DFT results

At the MACE-MPA-0 (machine-learned potential) level, Bi3Ga3Te4Se2 (P-1) shows an energy of formation of -0.3 eV per atom. According to r2SCAN, Al3InP2Sb2 (C2) has an energy of formation of -0.4 eV per atom. According to LDA, CuHfN2 (P3m1) has an energy of formation of -0.9 eV per atom. At the LDA level, AuBaSi (P-6m2) shows an energy of formation of -0.6 eV per atom. At the r2SCAN level, Zn2Cd4Se5Te (P3m1) shows an energy of formation of -0.7 eV per atom. At the r2SCAN level, Al4Rh2Ir (Cmmm) shows an energy of formation of -1.0 eV per atom. At the r2SCAN-L level, MgPt2Si2 (C2/m) (remark: doubtful: it includes the strain energy of another functional's geometry) shows an energy of formation of -0.6 eV per atom. According to rev-vdW-DF2, Sn2HgPb3Te6 (Amm2) has an energy of formation of -0.3 eV per atom. According to HSE06, CoPtGeSi (Pmn2_1) has an energy of formation of -0.4 eV per atom. According to PBEsol, BiZn2ScO6 (R3) has an energy of formation of -1.8 eV per atom. According to PET-MAD-S 1.6 (machine-learned potential), ZnCuRbSe2 (Cmme) has an energy of formation of -0.8 eV per atom. According to PBEsol+D3(BJ), Al2SnI6 (R3) (remark: doubtful: it includes the strain energy of another functional's geometry) has an energy of formation of -0.8 eV per atom. According to LDA, ZnSc2Ta3 (P4/mmm) has an energy of formation of 0.1 eV per atom. According to r2SCAN, PdTeSe (P2_1/m) has an energy of formation of -0.3 eV per atom. At the AM05 level, Cu3NaO2 (P-3m1) shows an energy of formation of -0.5 eV per atom. At the optB88-vdW level, Ti2ZrSSe5 (Cm) shows an energy of formation of -1.3 eV per atom. According to optB88-vdW, Mg3PtGa3Ge2 (P-62m) has an energy of formation of -0.4 eV per atom. According to r2SCAN, InCsCl2 (R-3m) has an energy of formation of -1.6 eV per atom. According to MS0, Ag3SiF7 (Cm) (remark: doubtful: it includes the strain energy of another functional's geometry) has an energy of formation of -1.9 eV per atom. According to SevenNet-0 (machine-learned potential), Al2GeSe (I-42d) has an energy of formation of -0.4 eV per atom. According to PBEsol, CdPdAu6 (I4/mmm) has an energy of formation of -0.1 eV per atom. At the HSE06 level, Cu3Rh (Pmmm) (remark: doubtful: it includes the strain energy of another functional's geometry) shows an energy of formation of 0.1 eV per atom. According to SevenNet-0 (machine-learned potential), Bi2LuNaO6 (R3) has an energy of formation of -1.8 eV per atom. According to MACE-MPA-0 (machine-learned potential), Al3In2Sb5 (R-3m) has an energy of formation of 0.0 eV per atom.